r2SCAN+rVV10 run on CsLi2Sb in R-3m, no. 166 finished: share of the equilibrium shape on its main form of face = 71 %, flatness of the equilibrium shape = 4.88, elongation of the equilibrium shape = 1, formation energy of a 5 nm particle = -0.575 eV per atom
r²SCAN run on CsLa12Zn6Ge5AsO13 in P21/m, no. 11 finished: share of the equilibrium shape on its main form of face = 55 %, elongation of the equilibrium shape = 1.1, formation energy of a 5 nm particle = -2.263 eV per atom
r2SCAN+rVV10 run on BaFe2Se3 in Pm, no. 6 finished: share of the equilibrium shape on its main form of face = 23 %, sphericity of the equilibrium shape = 0.87
r2SCAN+rVV10 run on PtAu2 in P-3m1, no. 164, face: (0 0 1) (remark: 46% if the elements aren't told apart) finished: share of the equilibrium shape on its main form of face = 28 %